DFT results

RPBE on rescaled rev-vdW-DF2 geometries predicts that Ru(10-11) with subsurface interstitial C (1.5 C atoms/nm², lowest-energy site within 2.15 Å below the surface) (remark: the same calculation in rev-vdW-DF2 missed its lab check on pure metals) has an E_abs(C) relative to gas-phase CH4 minus 2 H2 (negative = energetically favorable) of 2.47 eV and a ΔE vs. C(ads) of 1.62 eV.